According to r2SCAN+D3(BJ)-ATM, ThLi₂Rb₂O₄ (C2/m) (+0.75% biaxial strain in the (010) plane) (remark: without LO-TO splitting) has a highest optical phonon frequency at Γ of 573 1/cm. At the PET-OMat-S (machine-learned potential) level, Ru₂SrGeAs (I4mm) (+1% biaxial strain in the (001) plane) shows an atomic volume of 20 Å^3/atom. According to hybrid DFT (HSE06), Li₄KCsAsP (Pmm2) has a formation enthalpy of -0.6 eV/atom. At the DFT (r2SCAN) level, In₃GaAs₃Sb (Cm) shows an atomic volume of 29 Å^3/atom. At the DFT (r2SCAN) level, fluorite CdF₂ shows a largest normal-mode wavenumber at the simulation cell's Brillouin-zone center of 313.1 1/cm. At the vdW-DF3-opt2 level, D022 Al₃Ta (remark: without LO-TO splitting) shows a highest optical phonon frequency at Γ of 353 1/cm. At the PET-OMat-S (machine-learned potential) level, Ti₂Ta (Cmmm) (remark: without LO-TO splitting) shows a highest optical phonon frequency at Γ of 215 1/cm. At the DFT (LDA) level, Au₄BP (P4/mmm) shows a formation enthalpy of 0.4 eV/atom.